First-principles data

With DFT (PBEsol), we obtain for TiMo2Cu in F-43m a density of states within about 0.2 eV of the Fermi level of 1.148 states/eV per atom, a mean Fermi velocity of 2.455 10⁵ m/s, a shear modulus (Hill average) of 39.55 GPa, a Young's modulus (Hill average) of 111.5 GPa, an elastic constant C11 of 230.2 GPa and an elastic constant C12 of 194.3 GPa. Calculations on SiGeC3 in Cm with vdW-DF3-opt2 yield a hole mass (harmonic mean over directions) of 0.337 m_e. Calculations on Au3InSb2 in I4/mmm (+5.4% shear strain between [100] and [001]) with SevenNet-l3i5 (machine-learned potential) yield an energy relative to the unstrained cell of 1.294 meV/atom and a shear stress of 0.320 GPa. Calculations on V4Ni in C2/m ((001) biaxial strain, ε = +1.5%) with PET-OMat-S (machine-learned potential) yield a volume of 13.0 Å³ per atom. Calculations on Al4SnSb in P4/mmm with DFT-LDA yield a volume of 22.2 Å³ per atom. With r2SCAN meta-GGA, we obtain for La3AlO in Pm-3m (+1.12% shear deformation between [110] and [001]) a phonon-limited resistivity at 300 K of 23.1 μΩ cm. With SevenNet-0+D3(BJ) (machine-learned potential), we obtain for titanium orthosilicate in Pnc2 a formation energy of -2.87 eV per atom. Calculations on Cu2ZnSiSeSTe2 in Cm with HISS yield a calculated smallest direct gap of 1.401 eV. Calculations on Ca2IrZn6 in P-3m1 with r2SCAN+rVV10+SOC (remark: doubtful) yield a density of states within about 0.2 eV of the Fermi level of 0.317 states/eV per atom. Calculations on SrMgLa2 in Fm-3m with r2SCAN meta-GGA yield a density of 4.370 g/cm³, a mean distance to the nearest neighbour of 3.636 Å, a lattice constant a of 8.398 Å and a mean distance from the Sr site to its 8 nearest neighbours of 3.636 Å. With DFT (PBEsol), we obtain for KB3S5 in P1 a bulk modulus of 23 GPa. Calculations on MgSiF6 in Fm-3m with PET-MAD-S 1.6 (machine-learned potential) yield a longitudinal speed of sound in a polycrystal of 7.429 km/s, a transverse speed of sound in a polycrystal of 4.129 km/s and an elastic Debye temperature of 594.0 K. With WC, we obtain for ZrMg2Ga in I4/mmm (at the lattice parameters of ZrIn2Ga) a density of states within about 0.2 eV of the Fermi level of 1.059 states/eV per atom and a mean Fermi velocity of 3.120 10⁵ m/s. With r2SCAN meta-GGA, we obtain for CuInSi2O6 in R32 a volume of 8.8 Å³ per atom. Calculations on Fe6GaGe in P4/mmm with r2SCAN meta-GGA yield a volume of 12.2 Å³ per atom. Calculations on Nb3Ir in Pm-3n with DFT-LDA yield a formation energy of -0.42 eV per atom. With SevenNet-l3i5 (machine-learned potential), we obtain for manganese(III) fluoride in Pm-3m a lowest optical phonon at the zone centre (negative if imaginary) of 151.6 cm⁻¹. Calculations on CsKTl2Pb2 in P4mm with r2SCAN meta-GGA (remark: doubtful) yield a density of states within about 0.2 eV of the Fermi level of 0.313 states/eV per atom. With r2SCAN meta-GGA, we obtain for Pt4Sn3SiS4 in P1 an electron effective mass of 0.23 electron masses. Calculations on BaRuNiO6 in P312 with HSE06 hybrid DFT yield a volume of 13.8 Å³ per atom. Calculations on gallium nitride in P42/mnm with HSE06 hybrid DFT yield a calculated smallest direct gap of 3.196 eV. In experiments on GaN (hexagonal, P63mc), the band gap is 3.5 eV (0 K). With MACE-MPA-0 (machine-learned potential), we obtain for CoAlSi in F-43m a volume of 13.9 Å³ per atom. Calculations on Ta2Co3Cu in R-3m (+6.75% shear deformation between [0001] and [1-100]) with DFT (PBEsol) yield a lowest optical phonon at the zone centre (negative if imaginary) of -88.49 cm⁻¹. Calculations on CoFe2Cu2 in P2/m with r2SCAN+SOC yield a density of states within about 0.4 eV of the Fermi level of 0.625 states/eV per atom, a largest spin moment on one atom of 2.869 μB and a largest orbital moment on one atom, in size of 0.074 μB. With r2SCAN meta-GGA, we obtain for Ga5PAsSb3 in R3m (at the lattice parameters of Al5PAsSb3) (remark: without LO-TO splitting) a highest zone-center phonon of 344 cm⁻¹. With DFT (PBEsol), we obtain for La3Cu in P4/mmm a volume of 28.0 Å³ per atom. Calculations on ordered Mo0.75W0.25Te2 in P-6m2 with r2SCAN+rVV10 yield a highest zone-centre vibration of the computed cell of 288.7 cm⁻¹ and an energy of mixing from MoTe2 and WTe2 in the P-6m2 structure of -1.032 meV/atom. With AK13, we obtain for In2AlPSb2 in P3m1 a hole mass (harmonic mean over directions) of 0.164 m_e. Calculations on NbCo3Al2 in P4/mmm with HSE06 hybrid DFT yield a volume of 12.0 Å³ per atom. Calculations on MgZnCd2TeSe3 in Cm with r2SCAN meta-GGA (remark: doubtful) yield a static dielectric constant of 9.5. Calculations on Be4IrAl in F-43m with r2SCAN meta-GGA yield a formation energy of -0.64 eV per atom. With CAM-B3LYP, we obtain for B2AsBi in P-4m2 a calculated smallest direct gap of 4.047 eV.